compound	case	theory	remark	result
antimony-doped GeO2 in the rutile (P42/mnm) structure (Sb on 4.17% of Ge sites, 1.5×10²¹ Sb atoms per cm³)	periodically doped with neutral impurities, r2SCAN cell parameters from before doping, excluding SOC	DFT-r2SCAN	the same calculation in HSE06 missed its lab check	rise of the absorption edge (undoped host with as many electrons in rigid bands) 1.523 eV; optical effective mass (undoped host with as many electrons in rigid bands) 0.492 m_e; unscreened plasma energy (undoped host with as many electrons in rigid bands) 2.05 eV
2H-MoTe2 (P63/mmc) with a substitutional Br_Te density of 4.1×10²⁰ cm⁻³ (1.56% of the Te sublattice)	bulk layered material, dopants in the neutral charge state, periodically repeated, pristine-host r2SCAN+rVV10 cell, 3m point symmetry at the dopant site, without SOC	TASK on r²SCAN+rVV10 geometries	the same calculation in HSE06 missed its lab check; another form is close in energy, and other methods may prefer it; the sampled k-points may miss some valleys	rise of the absorption edge (undoped host with as many electrons in jellium) 0.055 eV; optical effective mass (undoped host with as many electrons in jellium) 0.708 m_e; unscreened plasma energy (undoped host with as many electrons in jellium) 0.889 eV